First-principles data

compound	case	functional	IP [eV]
ordered Bi2Te1.5Se1.5	2D slab, biaxial in-plane strain ε = +0.75%	r²SCAN+D3(BJ)	5.92
Zn2In2O5	2D slab, in the unit cell of Cd2In2O5	PBE	7.54